Within PET-MAD-S 1.6 (machine-learned potential), ThMoB4 (Cmmm, #65) is found to have a lowest optical phonon at the zone centre (negative if imaginary) of 117.8 cm⁻¹.
ordered In0.4Al0.6P0.4As0.6 (Imm2, #44) was studied in PET-MAD-S 1.6 (machine-learned potential), where its lowest optical phonon at the zone centre (negative if imaginary) equals 53.38 cm⁻¹.
Within AM05, GaBN2 (P3m1, #156) is found to have a lowest optical phonon at the zone centre (negative if imaginary) of 259.3 cm⁻¹.
4H-ZnS (P63mc) was studied in DFT-PBEsol, where its lowest optical phonon at the zone centre (negative if imaginary) equals 56.81 cm⁻¹.
ferroelectric orthorhombic HfO2 was studied in PET-OMat-S (machine-learned potential), where its lowest optical phonon at the zone centre (negative if imaginary) equals 117.1 cm⁻¹.
MoSeTe (P63mc, #186) (at 8 GPa) was studied in DFT (LDA), where its lowest optical phonon at the zone centre (negative if imaginary) equals 47.02 cm⁻¹.
Hg6SSe5 (P3m1, #156) was studied in PET-MAD-S 1.6 (machine-learned potential), where its lowest optical phonon at the zone centre (negative if imaginary) equals 16.75 cm⁻¹.
LuScAl2O6 (P21/c, #14) was studied in SevenNet-0+D3(BJ) (machine-learned potential), where its lowest optical phonon at the zone centre (negative if imaginary) equals -80.35 cm⁻¹.
Within SevenNet-l3i5 (machine-learned potential), 2H-Au is found to have a lowest optical phonon at the zone centre (negative if imaginary) of 28.81 cm⁻¹.
ordered In0.25Ga0.5Al0.25Sb (R3m, #160) was studied in MACE-MPA-0 (machine-learned potential), where its lowest optical phonon at the zone centre (negative if imaginary) equals 20.75 cm⁻¹.
HfWO4 (I-4m2, #119) was studied in PET-OMat-S (machine-learned potential) (remark: doubtful: it relaxed to a cell whose proportions differ from the given one's by over 8%), where its lowest optical phonon at the zone centre (negative if imaginary) equals 105.0 cm⁻¹.
Within PET-OMat-S (machine-learned potential), InAlPSb (Pmm2) (+1.2% uniaxial strain along [001]) is found to have a lowest optical phonon at the zone centre (negative if imaginary) of 65.25 cm⁻¹.